Computed values

At the r2SCAN + spin-orbit coupling level, Ag2Sc2HfS6 (P-31m) (remark: The undoped crystal's own electrons and holes change the coefficient by 10 μV/K or more up to 10¹⁸ per cm³ at 900 K, and the second set's often at heavier doping and lower temperature too. Those values hang on the gap, and on giving electrons and holes the same relaxation time. r2SCAN usually makes a gap too narrow. HSE06 gives these bands a gap of 1.82 eV) shows a number density of carriers of each sign without doping at 600 K of 1.2e+15 cm⁻³ and a number density of carriers of each sign without doping at 900 K of 1.3e+17 cm⁻³.
According to r2SCAN + spin-orbit coupling, chalcopyrite AgGaSe2 (I-42d) (remark: The undoped crystal's own electrons and holes change the coefficient by 10 μV/K or more up to 10¹⁸ per cm³ at 900 K, and the second set's often at heavier doping and lower temperature too. Those values hang on the gap, and on giving electrons and holes the same relaxation time. r2SCAN usually makes a gap too narrow. HSE06 gives these bands a gap of 1.37 eV) has a number density of carriers of each sign without doping at 600 K of 5.7e+15 cm⁻³ and a number density of carriers of each sign without doping at 900 K of 1.8e+17 cm⁻³.